r2SCAN + spin-orbit coupling gives Ba3Sb2 (P-3m1) a r2SCAN+SOC band gap of 0.42 eV.

r2SCAN + spin-orbit coupling gives RbInP2O7 (P21/c) a r2SCAN+SOC band gap of 4.84 eV.

r2SCAN + spin-orbit coupling gives CaB4Se7 (Pmn21) a r2SCAN+SOC band gap of 2.53 eV.

r2SCAN + spin-orbit coupling predicts that YMgInS4 (Imma) has a r2SCAN+SOC band gap of 1.17 eV.